DFT results

## Sr2InRh3O8 (No. 160)
r2SCAN shifted to the HSE06 gap results
onset of direct absorption at 1 per μm: 3.19 eV
theoretical onset above band gap: 0.19 eV
onset of direct absorption at 10 per μm: 3.43 eV
direct absorption at 589 nm: 0.00 per μm
efficiency of an ideal solar cell 0.5 μm thick by direct absorption: 3.1 %

## Li2Mn2OF6 (No. 2)
r2SCAN+U shifted to the HSE06 gap results
onset of direct absorption at 1 per μm: 3.66 eV
theoretical onset above band gap: 0.15 eV
onset of direct absorption at 10 per μm: 5.13 eV
direct absorption at 589 nm: 0.00 per μm
efficiency of an ideal solar cell 0.5 μm thick by direct absorption: 0.7 %

## BaIrH5 (Pna21)
r2SCAN shifted to the HSE06 gap results
onset of direct absorption at 1 per μm: 3.93 eV
theoretical onset above band gap: 0.28 eV
onset of direct absorption at 10 per μm: 4.00 eV
direct absorption at 589 nm: 0.00 per μm
efficiency of an ideal solar cell 0.5 μm thick by direct absorption: 0.1 %

## Rb2Li2GeO4 (No. 2)
r2SCAN shifted to the HSE06 gap results
onset of direct absorption at 1 per μm: 5.70 eV
theoretical onset above band gap: 0.41 eV
onset of direct absorption at 10 per μm: 6.36 eV
direct absorption at 589 nm: 0.00 per μm
efficiency of an ideal solar cell 0.5 μm thick by direct absorption: 0.0 %